DFT results

Calculations on EuNa3Br6 (R3) with r²SCAN+rVV10 yield a number of 5d electrons per europium atom in filled states of 1.7, a number of 4f electrons per europium atom in filled states of 6.3, a mean energy of the filled europium 4f states measured from the valence band edge of -1.10 eV, a number of 4p electrons per bromine atom in filled states of 5.5 and a mean energy of the filled bromine 4p states measured from the valence band edge of -1.14 eV.
With r2SCAN meta-GGA, we obtain for fluorite-type Ga2Pt (Fm-3m) a number of 5d electrons per platinum atom in filled states of 8.9, a centroid of the occupied Pt 5d PDOS (EF = 0) of -4.04 eV, a number of 4s electrons per gallium atom in filled states of 1.1, a centroid of the occupied Ga 4s PDOS (EF = 0) of -6.86 eV, a number of 4p electrons per gallium atom in filled states of 2.0 and a centroid of the occupied Ga 4p PDOS (EF = 0) of -4.05 eV.
With r2SCAN meta-GGA, we obtain for RhNi2Co (I4/mmm) a number of 3d electrons per cobalt atom in filled states of 7.6, a centroid of the occupied Co 3d PDOS (EF = 0) of -2.98 eV, a number of 3d electrons per nickel atom in filled states of 8.8, a centroid of the occupied Ni 3d PDOS (EF = 0) of -2.35 eV, a number of 4d electrons per rhodium atom in filled states of 8.4 and a centroid of the occupied Rh 4d PDOS (EF = 0) of -3.30 eV.
Calculations on La6C2O3N (C2/m) with r2SCAN meta-GGA yield a number of 5d electrons per lanthanum atom in filled states of 1.6, a centroid of the occupied La 5d PDOS (EF = 0) of -2.45 eV, a number of 4f electrons per lanthanum atom in filled states of 0.2, a centroid of the occupied La 4f PDOS (EF = 0) of -2.26 eV, a number of 2p electrons per carbon atom in filled states of 3.1 and a centroid of the occupied C 2p PDOS (EF = 0) of -1.15 eV.
Calculations on PtPdNi2V (P21/m) with r2SCAN meta-GGA yield a number of 5d electrons per platinum atom in filled states of 8.9 and a centroid of the occupied Pt 5d PDOS (EF = 0) of -4.21 eV.
With r2SCAN meta-GGA, we obtain for Ir2PaCa2 (C2/c) a number of 6d electrons per protactinium atom in filled states of 3.5, a centroid of the occupied Pa 6d PDOS (EF = 0) of -2.71 eV, a number of 5f electrons per protactinium atom in filled states of 1.7, a centroid of the occupied Pa 5f PDOS (EF = 0) of -1.99 eV, a number of 5d electrons per iridium atom in filled states of 8.1 and a centroid of the occupied Ir 5d PDOS (EF = 0) of -3.01 eV.
Calculations on AuIr4La8 (R-3m) with r2SCAN meta-GGA yield a number of 5d electrons per lanthanum atom in filled states of 2.0, a centroid of the occupied La 5d PDOS (EF = 0) of -2.24 eV, a number of 4f electrons per lanthanum atom in filled states of 0.2, a centroid of the occupied La 4f PDOS (EF = 0) of -2.38 eV, a number of 5d electrons per iridium atom in filled states of 8.0 and a centroid of the occupied Ir 5d PDOS (EF = 0) of -2.74 eV.
Calculations on Fe2HCl6 (P-1) with r²SCAN+U+rVV10 yield a number of 3d electrons per iron atom in filled states of 6.0, a mean energy of the filled iron 3d states measured from the valence band edge of -4.65 eV, a number of 1s electrons per hydrogen atom in filled states of 0.4, a mean energy of the filled hydrogen 1s states measured from the valence band edge of -6.41 eV, a number of 3p electrons per chlorine atom in filled states of 5.5 and a mean energy of the filled chlorine 3p states measured from the valence band edge of -2.54 eV.